- CuAu-ordered Ga₀.₅Al₀.₅As, W_Ga, ordered phase of the alloy: r²SCAN (remark: this charge state isn't settled) closest tungsten–arsenic distance, charge state 0 2.45 Å, W dopant offset from the lattice site at q = 0 0.01 Å, closest tungsten–arsenic distance, charge state -1 2.44 Å, W dopant offset from the lattice site at q = -1 0.01 Å